Computed values

formula & symmetry & case & theory & remark & result \\
\hline
Pt–Bi pair (neutral atoms, isolated) & - & lowest state found, head-on (180° c.m. scattering), c.m. energies & scalar-relativistic LDA & not checked against measurements; lacks spin-orbit coupling, which matters here & distance of closest approach at 1 eV 1.910 Å; distance of closest approach at 3 eV 1.858 Å; distance of closest approach at 10 eV 1.735 Å; distance of closest approach at 30 eV 1.558 Å; distance of closest approach at 100 eV 1.308 Å \\
F atom transfer from adsorbed WOF$_4$ to the Si-terminated (112) surface of tetragonal WSi$_2$, leaving WOF$_3$* & - & - & RPBE//rev-vdW-DF2 & the saddle is mainly another motion than the bond's breaking & transition-state energy relative to the adsorbed reactant 0.45 eV; transition-state energy relative to the gas-phase reactant 0.43 eV \\
Hf$_{0.5}$Zr$_{0.5}$O$_2$ in the polar orthorhombic Pca2_1 structure with Sc replacing 6.25% of the cations and O vacancies on 1.56% (compensating) and 1.56% (uncompensated) of the O sites & - & zero stress, single Hf$_{15}$Zr$_{15}$Sc$_2$O$_{62}$ SQS, homogeneous polarization switching via Pbcm, O ions crossing the cation planes & DFT (r2SCAN) & the same calculation in r2SCAN+rVV10 missed its lab check; real films switch at far lower fields & forward-switching intrinsic E$_c$, from the steepest gradient of the energy–polarization path 16.8 MV/cm; E$_c$,int from the path's maximum slope, backward direction 16.5 MV/cm \\
the gas-phase reaction Hf(OiPr)4 + H2S → Hf(OiPr)3(SH) + iPrOH & - & - & transition-state theory on PBE0-D3(BJ) & not checked against measurements; the saddle lies below the separated products; the barrier from the reactants' complex may be much higher & base-10 logarithm of the per-molecule reaction rate in s⁻¹ at 200 °C and p(co-reactant) = 100 Pa 0.8; base-10 logarithm of the per-molecule reaction rate in s⁻¹ at 300 °C and p(co-reactant) = 100 Pa 0.8; base-10 logarithm of the per-molecule reaction rate in s⁻¹ at 400 °C and p(co-reactant) = 100 Pa 0.9 \\
gas-phase dissociation Sn(NMe2)⁺ → Sn⁺ + NMe2 & - & - & ωB97M-V//ωB97X-D3(BJ) & not checked against measurements & ΔE$_{diss}$(0 K) 3.19 eV \\
[Ag(C$_2$H$_2$N$_3$)(H$_2$O)](aq) & - & linear, singlet, ligand bound by 1 ring N; ligand, in any protonation state: 1,2,4-triazole & B3LYP-D4/C-PCM with no outer waters & - & O–H bond length for the most positively charged H 0.972 Å; E$_{ZPE}$ 191.7 kJ mol⁻¹; CN_Ag 2 \\
vacancy-compensated Co-doped Pca2₁ HfO$_2$, Co on 3.12% of cation sites and vacancies on 1.56% of O sites & - & stress-free boundary conditions, one quasirandom Hf$_{31}$CoO$_{63}$ simulation cell, whole-cell polarization switching that swaps polar and spacer layers & DFT-PBEsol & not checked against measurements & relative energy of the reversed state (initial state = 0, dopants not redistributed) 19.7 meV per formula unit; half the switched polarization along c 51.4 μC/cm² \\
AlH$_2$F(ads) → AlHF(ads) + H(ads) on the Mo(110) surface & - & - & optB88-vdW//rev-vdW-DF2 & the same calculation in rev-vdW-DF2 missed its lab check & transition-state energy relative to the adsorbed reactant 0.03 eV; transition-state energy relative to the gas-phase reactant -2.88 eV \\
cubic Pt$_3$Bi$_2$S$_2$ & I2$_1$3, no. 199 & at the r2SCAN equilibrium geometry & DFT (r2SCAN) & - & Sharvin conductance per unit area through the (001) plane 0.208 ×10¹⁵ S/m²; Sharvin conductance per unit area through the (110) plane 0.207 ×10¹⁵ S/m²; Sharvin conductance per unit area through the (111) plane 0.210 ×10¹⁵ S/m² \\
Cl-passivated Si(001)-(2×1) & - & reaction PH3(g) + Cl* → PH2* + HCl(g) (exchange with a surface group; the two bonds swap partners) at a surface Ge atom next to Ge, in-plane supercell area 2.36 nm² & HSE06-D3(BJ)//r2SCAN+rVV10 & not checked against measurements; includes a rearrangement after desorption & desorption energy E$_{des}$ (gaseous product) -0.26 eV \\
O vacancy with added H near the interface of nitrided SiO2 on the polar faces of 4H-SiC & - & 0.9 Å into the amorphous SiO2 from interface 1, the Si face, (0001), of 4H-SiC against nitrided SiO2 & hybrid DFT (HSE06) & one site in one model & net spin moment, q = +1 0.00 μ_B; shortest bond length of the H atom, to Si, charge state +1 1.666 Å; IAO partial charge on H (charge state +1) -0.18 e \\
diffusion of the As interstitial or interstitialcy along the Σ5 (210)[001] symmetric tilt grain boundary in diamond-cubic Si & - & charge 0 & DFT-PBEsol & not checked against measurements & migration barrier along [001] 0.48 eV; migration barrier along [1-20] 1.44 eV; lowest-direction migration energy relative to bulk 0.24 eV; migration barrier in the easiest direction minus the bulk's, plus the segregation energy -1.22 eV \\
NiSi(010) (bare, space group Pnma, shortest axis b) & - & butanethiol adsorbed, in-plane cell area 1.13 nm² & RPBE//r2SCAN+rVV10 & not checked against measurements; the slab has a lower form & molecular ΔE$_{ads}$ (negative for binding) -0.12 eV \\
Nb(OEt)5 adsorbed on α-cristobalite SiO2(101) with 4.9 single silanols per nm² & - & not dissociated, surface concentration 0.61E14 cm-2 & r2SCAN+rVV10 & - & deformation energy of the surface 0.33 eV; E$_{def}$(adsorbate) 0.68 eV; interaction energy of the deformed adsorbate and surface -2.52 eV; non-local van der Waals contribution to the adsorption energy -0.75 eV \\
intermediate complex in the ligand exchange MoOF$_4$ + Al(CH$_3$)$_2$Cl → MoOClF$_3$ + Al(CH$_3$)$_2$F in the gas phase & - & singlet, both breaking and forming bonds present & PW6B95-D3(BJ)//ωB97X-D3(BJ) & not checked against measurements & enthalpy at 298 K with respect to the infinitely separated reactants -102.9 kJ mol⁻¹ \\
tetragonal GeSi$_3$ & P-4m2, no. 115 & Cd atom occupying a Ge lattice site ($\mathrm{Cd_{Ge}}$), alloy with an ordered atomic arrangement & DFT (r2SCAN) & may be far off, from a poor partition & Bader charge of the Cd atom in charge state -1 -0.02 e; Bader charge of the Cd atom in charge state -2 -0.04 e \\
zinc-blende GaP & F-43m & Si on P's site & DFT (r2SCAN) & - & number of unpaired electrons (q = 0) 1; number of unpaired electrons (q = -1) 0.0; Si site-projected magnetic moment inside the PAW augmentation sphere, defect charge 0 0.08 μ_B \\
gaseous trimethyl(trimethylphosphine)gold (AuMe3(PMe3)) & - & P atom (bonded to 3 C and Au), molecule in vacuo & PBEsol ΔSCF on r2SCAN+rVV10 geometries & its lab check passed, but lacked some of these elements & P 2p3/2 core-electron binding energy (CEBE) relative to vacuum after calibration to a single measured line 136.86 eV; P 2p3/2 XPS peak shift in binding energy, referenced to P with 3 bonded H neighbours in PH$_3$ vapour -0.18 eV \\
amorphous indium gallium oxide with an atomic In:Ga ratio of 1:1 & - & O atom (bonded to 2 In and 1 Ga; 3.08 Å from the defect) at an O vacancy holding one H (charge +1; as H on metal; the missing O was bonded to 1 In and 3 Ga; nearest metals Ga at 1.8 Å, In at 2.0 Å, Ga at 2.5 Å, Ga at 2.7 Å and Ga at 3.0 Å) & HSE06 on r2SCAN geometries & such values missed their lab check; a learned potential made the glass & ¹⁷O quadrupolar coupling constant C_Q 6.38 MHz \\
decomposition of surface-bound CI into carbon and I adatoms on Ru(0001) & - & - & optB88-vdW//rev-vdW-DF2 & the same calculation in rev-vdW-DF2 missed its lab check; no saddle was found on the path & forward barrier on the proposed reaction coordinate, measured from the adsorbed reactant 0.00 eV \\
extra Na atom in ordinary-density amorphous SiO$_2$ built by bond switching & - & defect charge +1, ensemble average over cells & DFT (r2SCAN) & not checked against measurements; the glass is a bond-switching model & migration barrier over 10 Å from the lowest-energy site 0.44 eV \\
fluorinated monoclinic HfO2(-111), with 18.3 F per nm² & - & reaction Hf(CH3COO)2* + 2 F* → Hf vacancy + HfF2(CH3COO)2(g) at a top Hf atom (originally bonded to already come out onto the surface, 6.3 Å from its site, and has 6 F), in a rebuilt form of the surface, 1.31 nm² cell & ωB97M-V//r2SCAN+rVV10 & not checked against measurements; crowded by its periodic images; the surface has many rebuilt forms, and lower ones may exist; the surface is metastable, as it has a lower form & energy to desorb the etch product 3.88 eV \\
trigonal niobium subnitride (Nb$_2$N) & P-31m, no. 162 & H trapped at a vacancy of N, energetically preferred site on the N sublattice & DFT (r2SCAN) & not checked against measurements & base-10 logarithm of the number of vacancies per host atom needed to bind half of the hydrogen atoms at 100 °C -8.8; base-10 logarithm of the number of vacancies per host atom needed to bind half of the hydrogen atoms at 400 °C -5.1; base-10 logarithm of the number of vacancies per host atom needed to bind half of the hydrogen atoms at 800 °C -3.4 \\
vacancy-compensated Al-doped Pca2₁ ZrO$_2$, Al on 6.25% of cation sites and vacancies on 1.56% of O sites & - & (001) film under -2% biaxial strain, one quasirandom Zr$_{30}$Al$_2$O$_{63}$ supercell, lowest of the unconstrained polarization-reversal paths found, 32 f.u. reversed & r2SCAN+rVV10 & - & volume per cation site at the transition state 32.85 Å³; computed E$_g$ (at the transition state) 4.13 eV \\